Computed values

I-exchanged Si(111):H (one H per top Si atom) with 5.2 H per nm² converted to I, periodic surface cell, 1.15 nm² in area
functional: r2SCAN+rVV10
remark: this method missed its lab check on level shifts
HOMO level of the slab relative to vacuum: -5.11 eV
LUMO level of the slab relative to vacuum: -4.05 eV

beta-silicon nitride, complex of C substituting for N and interstitial O (C_N–O_i), defect charge +1, Cs point symmetry
functional: PBEsol at r2SCAN's lattice
O-C bond distance at the defect site: 1.246 Å

single Cu adatom at a close-packed step on Cu(100) with 50% Si in the edge row, at every other site
functional: transition-state theory on r2SCAN+rVV10
remark: this method missed its lab check on barriers; the added element's arrangement is assumed
rate constant k(25 °C) per path for hops along the step's lower edge: 190000 s⁻¹
rate constant k(100 °C) per path for hops along the step's lower edge: 5.6e+06 s⁻¹
rate constant k(250 °C) per path for hops along the step's lower edge: 2.6e+08 s⁻¹
rate constant k(400 °C) per path for hops along the step's lower edge: 2.2e+09 s⁻¹

CH2OH* dissociation to CHOH* + H* at the (10-11) surface of ruthenium
functional: harmonic transition-state theory on optB88-vdW//rev-vdW-DF2
remark: the same calculation in rev-vdW-DF2 missed its lab check on barriers
log10 of the forward rate coefficient in s⁻¹ at 200 °C: 10.1
log10 of the forward rate coefficient in s⁻¹ at 300 °C: 10.7
log10 of the forward rate coefficient in s⁻¹ at 400 °C: 11.1
log10(k_rev/s⁻¹) at 300 °C, per site at unit coverages: 7.2

bare Mo(110), reaction GaCl3 → Ga* + Cl* + Cl* + Cl* (in which further bonds part too), 1.12 nm² cell, gas at 10 Pa
functional: transition-state theory on r2SCAN+rVV10
remark: this method missed its lab check on sticking probabilities; a lower, reacted state exists; an upper limit; no saddle was found; other bonds change too
log10 of the site-normalised net rate (s⁻¹) at 150 °C, parallel reactions not considered: 4.3
log10 of the site-normalised net rate (s⁻¹) at 250 °C, parallel reactions not considered: 4.2
log10 of the site-normalised net rate (s⁻¹) at 350 °C, parallel reactions not considered: 4.2
log10 of the site-normalised net rate (s⁻¹) at 450 °C, parallel reactions not considered: 4.2

monoclinic IGZO in P2/m, complex of a Zn vacancy and interstitial H (V_Zn–H_i), Ga and Zn ordered in rows, charge 0, spin 1/2, about C1 symmetry, nucleus: Ga with 4 O at 1.82 to 1.88 Å, 2.69 Å from the atom with the most spin
functional: r2SCAN on HSE06 geometries
remark: this charge is never the stable one; the isotropic part lacks core polarization; in a test radical the isotropic part was over 25% off the all-electron value
Fermi contact term for ⁶⁹Ga: -32.9 MHz
⁶⁹Ga anisotropic hyperfine parameter b (A∥ = a + 2b): 0.39 MHz

(101)-oriented alpha-cristobalite SiO2 with 4.9 surface NH2 sites per nm², band of the rock of NH2 bonded to Si (mixed with the Si-N stretch of NH2 bonded to Si; motion of the slab's own bonds; 8 modes per cell) at the reacting site before the step N-H* + HfCl4 → N-HfCl3* + HCl, computational cell 1.6 nm² in area
functional: r2SCAN+rVV10
remark: one of several forms of this termination
contrib. of named motion to band: 70 %

AsH3 on p(2×1)-O/W(110), 0.5 ML O in threefold hollows, undissociated, 0.88 molecules/nm²
functional: vdW-DF2
remark: not checked against measurements; at best metastable, as a reacted form is lower in r2SCAN+rVV10
ΔE_ads (negative means binding): -0.41 eV

monoclinic HfO2 in P21/c, C on O's site next to C on O's site, charge +2, on the O site with 3 Hf at 2.04 to 2.14 Å, atom: C with 1 C at 1.25 Å and 3 Hf at 2.35 to 2.69 Å, part of the defect
functional: HSE06 ΔSCF on r2SCAN geometries
remark: such values missed their lab check
C 1s BE shift referenced to the C_i defect with charge +4: -7.91 eV

ScCl3* + H* → ScCl2* + HCl* step on the (111) surface of Al3Sc with mixed Al/Sc termination
functional: RPBE//rev-vdW-DF2
remark: this method puts whole depositions too far uphill
reaction energy with each species adsorbed separately: 2.28 eV

acetylacetone (enol) adsorbed on bare monoclinic ZrO2(-111), coverage 0.75 per nm², reacted: split into C5H7O2 (on Zr) and H (on O), 1 O-H bond opened
functional: HSE06-D3//r2SCAN+rVV10
remark: other products may be lower
reactive adsorption energy from the gas (negative if exothermic): -2.73 eV

gaseous IrO⁻, triplet, anion of: iridium monoxide
functional: ωB97X-D3(BJ)
Ir–O interatomic distance: 1.700 Å

amorphous InZnO_x (In/Zn = 1/2), Zn atom (bonded to 4 O; 3.94 Å from the defect) at interstitial H (charge -1; as H on metal; nearest metals Zn at 1.6 Å, In at 1.9 Å, Zn at 2.7 Å, Zn at 2.8 Å and Zn at 2.8 Å)
functional: r2SCAN
remark: not checked against measurements; a learned potential made the glass; the structure isn't a minimum in HSE06; usually not the lowest form at this charge; without the cell's charged background, about 0.2 eV higher per unit of positive charge; with the core hole its sign may differ
initial-state contribution to the Zn 1s binding energy shift from the average over Zn atoms in the defect-free film: -0.22 eV
initial-state Zn 1s core-level shift (CLS) from the same atom's binding energy in the pristine structure: -0.20 eV

Ag_6 on hydroxylated α-Al2O3(0001) (15.3 bridging OH nm⁻²), best structure from the search, no reaction with the substrate
functional: PBEsol
remark: the same calculation in r2SCAN+rVV10 missed its lab check; the flat form isn't level
−E_form per atom of the adsorbed cluster, relative to isolated adatoms (positive = stable): 1.38 eV
energy required to detach a single atom from the cluster onto the bare surface as an isolated adatom: 2.11 eV
energy per metal atom referenced to the bulk phase of the metal: 1.26 eV
cohesive energy per atom of the adsorbed cluster, including its bonding to the surface, vs. free atoms (positive = bound): 1.83 eV
reaction energy for dissociation into adsorbed fragments of 4 and 2 atoms: 1.56 eV
reaction energy for dissociation into adsorbed fragments of 3 and 3 atoms: 2.56 eV

gaseous RhMe3, name: trimethylrhodium
functional: ωB97X-D3(BJ)
Rh(center)–C(ligand) distance: 1.971 Å
carbon–rhodium–carbon angle: 97 degrees

Cu2O(100) slab with 5.6 bridge-bonded OH per nm² (native Cu oxide model), reaction AlMe3 → C3H8Al* + H* (by C-H scission; AlMe3 = trimethylaluminium), 1.43 nm² of surface per supercell
functional: r2SCAN+rVV10
dTS(H–O) of the bond formed in the reaction: 1.16 Å
dTS(C–Cu) of the bond formed in the reaction: 1.91 Å
C–H separation at the saddle point for the bond that breaks: 1.49 Å
lower bound for the imaginary normal-mode frequency of the first-order saddle point: 957 1/cm

gallium(III) nitride in P63mc, ordered alloy with Fe substituting for 1 of 8 Ga atoms, B4 parent lattice, cell formula Ga7FeN8, cell symmetry P3m1, total charge 0, tensile axis [0001], uniaxial stress conditions
functional: r2SCAN
stored elastic energy at 13.9% elongation: 199.1 meV/atom
stored elastic energy at 15% elongation: 224.1 meV/atom
stored elastic energy at 15.6% elongation: 238.5 meV/atom
stored elastic energy at 16.2% elongation: 252.7 meV/atom
stored elastic energy at 17.5% elongation: 279.0 meV/atom

Σ99(771) symmetric tilt grain boundary with rotation axis [1-10] in fcc iridium
functional: RPBE
remark: not checked against measurements; the cut leaves faces that lie above the crystal's plain ones
work of separation: 4.24 J m-2

a vacancy of O at the 180° domain wall on (100) in tetragonal PbTiO3, with a and b clamped to SrTiO3, charge +2, defect at (0.5, 0.5, 0) of the non-polar parent's cell, one defect per 145 Å² of wall, wall moving held flat
functional: r2SCAN on r2SCAN+rVV10 geometries
remark: not checked against measurements; uncorrected for its images' field, which can attract the wall
activation energy for the domain wall to step through the defect (easier direction): 0.498 eV
activation energy of the single wall step that crosses the defect, taken in the harder direction: 0.499 eV
overall barrier to wall passage through the defect, lower-barrier direction: 1.116 eV
Ea for domain-wall motion past the defect (overall, hard direction): 1.117 eV

Al(C2H5)2F* dissociation into Al(C2H5)F* and C2H5* on the Al/Ir-terminated IrAl(110) surface
functional: rev-vdW-DF2
d(Al–C) at the transition state for the bond being cleaved: 2.67 Å
ν_imag of the transition state (magnitude, slab frozen): 43 1/cm
net Bader charge of the adsorbate at the transition state: 0.26 e
ZPE correction to Ea,fwd: -0.01 eV

beta-Ga2O3 in C2/m, Pt on Ga's site, in its lowest form at each charge
functional: DD-r2SCAN
remark: the supercell may bias an open shell's anisotropy; not checked against measurements
minimum principal component of the elastic dipole tensor for q = 0 (positive = expansive): 5.1 eV
intermediate principal elastic dipole component, charge 0 (sign convention: positive = expansive): 6.2 eV
largest eigenvalue of the defect force-dipole tensor at charge 0 (positive when the defect expands the lattice): 12.6 eV

reaction [Al(H2O)6]³⁺ + C6H5O⁻ ⇌ [Al(C6H5O)(H2O)5]²⁺ + H2O in aqueous solution, ligand, in any protonation state: phenolate
functional: LC-ωPBE-D3(BJ)/SMD//B3LYP-D4 with no outer waters
remark: the same calculation in ωB97M-V/SMD missed its lab check; the method's mean absolute error on like measurements is 8.8 log units
binding constant expressed as log10 K at 25 °C: 17.0

gas-phase reaction Al(NEt2)3 → Al(NEt2)2 + NEt2
functional: PBE0-D3(BJ)
remark: not checked against measurements
BDE at 298 K: 362.0 kJ/mol
reaction entropy at 298 K and 1 bar: 211 J/(mol K)

Pt(111) without adsorbates, one impact of a neutral 6.8 eV Xe atom, 45° off-normal incidence, aimed along a line 1.84 Å from one top-layer Pt atom and 1.91 Å from another, substrate temperature 0 K, at the instant of maximum force on the projectile
functional: r2SCAN
remark: not checked against measurements; one trajectory, not a mean
potential energy U, with U = 0 for the slab at rest and the projectile infinitely far away: 2.10 eV

gaseous BMe2(NH2)⁺, doublet, cation of: aminodimethylborane
functional: ωB97X-D3(BJ)
net atomic charge of boron in the Hirshfeld scheme: 0.30 e
net Hirshfeld charge of each methyl (CH3) ligand: 0.11 e
Hirshfeld partial charge on the amido ligand: 0.48 e
unpaired spin population on boron from Hirshfeld analysis: 0.06
Hirshfeld spin population on each methyl ligand: 0.1
Hirshfeld spin population ρs(amido): 0.73

interstitial N in a stack of amorphous HfO2 and amorphous SiO2 between TiN(001) electrodes with 1.7 more O per nm², 2.1 Å from the electrode's outer plane at interface 1 (with the amorphous HfO2), 8.6×10¹³ per cm²
functional: r2SCAN
remark: one site in one model; the defect moves or rebonds away from this site; includes a wider rearrangement of the stack; not checked against measurements
E_f at the electrode's EF (N2 molecule reference): -1.44 eV

Si–N bond cleavage by H3PO4 together with H3O⁺ in the silicon nitride cluster model Si(OH)3-NH2 in aqueous solution, microsolvated by 3 additional H2O, c(preassociated etchant) = 1 mol/L, associative path
functional: ωB97M-V/SMD//B3LYP-D4
remark: this method missed its lab check; the change with temperature is unreliable; ωB97M-V's Si-N barriers are far below those from measured etch rates
Gibbs free energy of activation ΔG‡ at 80 °C for the greatest climb from the reactants or any previously reached minimum: 22.5 kJ/mol
log10 of the Eyring rate constant per bond (s⁻¹) at 80 °C and 1 M preassociated etchant: 9.5
Gibbs free energy of activation ΔG‡ at 160 °C for the greatest climb from the reactants or any previously reached minimum: 21.4 kJ/mol
log10 of the Eyring rate constant per bond (s⁻¹) at 160 °C and 1 M preassociated etchant: 10.4

tetragonal P4mm PbTiO3(001) ferroelectric capacitor with Ir(001) electrodes under short-circuit boundary conditions, 17 cation planes thick, ending in PbO, fcc Ir strained to fit the film, abrupt single-domain model
functional: TASK on r2SCAN+rVV10 geometries
remark: not checked against measurements
out-of-plane electric field Ez inside the film (negative if antiparallel to P): 0.5 MV/cm

a Si dangling bond (backed by two O and one Si) near the interface of SiO2 on Si0.75Ge0.25(110) strained to Si, 1.4 Å into the amorphous SiO2 from interface 1, total charge +1, reaction: Si-H + H on an anion → bare Si + H2
functional: HISS
remark: one path at one site in one model; the same calculation in HSE06 missed its lab check
initial state (IS) energy with the zero set at the noninteracting neutral dangling bond, gas-phase H2 and Si0.75Ge0.25 valence-band-edge hole: -0.73 eV
E(TS) − E(neutral DB) − E(H2, gas) − E(hole at Si0.75Ge0.25 VBM): -0.17 eV
final-state energy EFS measured from the separated neutral dangling bond, gas-phase H2 and hole at the top of the Si0.75Ge0.25 valence band: -0.58 eV

a regular O atom near the interface of amorphous Al2O3 on amorphous InGa3Zn2O8, 0.7 Å into the amorphous Al2O3 from interface 1, total charge +1, reaction: O-H → H on another O, sought towards the channel's middle
functional: HSE06 + transition-state theory with a kT/h prefactor
remark: one path at one site in one model; the reactants have a lower arrangement; not checked against measurements
log10 of the zero-point-energy-corrected forward reaction frequency in Hz (s⁻¹) at 125 °C: 9.9
log10 of the zero-point-energy-corrected forward reaction frequency in Hz (s⁻¹) at 400 °C: 11.4

amorphous InGaO_x (In/Ga = 3/1), O atom (bonded to 1 In and 2 Ga; 3.94 Å from the defect) at interstitial H (charge +1; as a hydroxyl; nearest metals In at 2.7 Å, In at 2.8 Å, In at 2.8 Å, In at 3.0 Å and In at 3.0 Å)
functional: LAK on r2SCAN geometries
remark: such values missed their lab check; a learned potential made the glass; includes a lasting rearrangement of the glass
¹⁷O NMR quadrupolar coupling parameter C_Q: 5.64 MHz

Si30C10O55H30 supercell representing OSG (SiCOH) with 1 terminal methyl per 3 Si, one NH3 molecule, one supercell's bottleneck, ring window of 13 Si + 13 O atoms, centered 1.11 Å from the nearest atom of the guest-free host, minimum contact distance d(H–H) = 2.08 Å
functional: r2SCAN on r2SCAN+rVV10 geometries
remark: not checked against measurements; the glass is a bond-switching model; a lower path may be missing; the top is approximate, as no saddle converged
percolation barrier for permeation through the glass, measured from the free gas: 0.46 eV
migration barrier from the lowest-energy site to the highest saddle point on the most favorable path through the glass: 0.78 eV